DFT results

* vacuum-separated Hf0.5Zr0.5O2 (001) slab containing 6 cation layers and constructed from the monoclinic structure (space group P21/c), alternating Hf and Zr planes, 1 O per surface per 27 Å² cell replaced by 2 F each: r2SCAN+rVV10 (remark: not checked against measurements) surface energy (mean of both faces, relative to the crystal and free HF and H2O at 0 K) 0.12 J/m², energy relative to the bulk monoclinic (P21/c) phase and free HF and H2O at 0 K 34.9 meV per cation, energy of the crystal that it was cut from relative to the bulk monoclinic (P21/c) phase 0.4 meV per cation, energy change from the bare film (per O replaced by 2 F, taking up HF and giving off H2O, negative if favorable) -2.988 eV, magnitude of the difference between its faces' vacuum levels 0.07 eV, change in ionisation energy from the bare film (from the bulk band edge, mean of both faces) 0.00 eV